Compound, Symmetry, Method, Remark, Highest zone-center phonon frequency [cm-1]
BaSrCa2Bi2O, I4mm, SevenNet-l3i5 (machine-learned potential), without LO-TO splitting, 263
HgSe5Sn4, R-3m, PET-OMat-S (machine-learned potential), without LO-TO splitting, 144